Computed values

We ran HSE06 on orthorhombic BaCaCdTe₃ (Cmcm) and found that its computed smallest direct gap is 2.364 eV.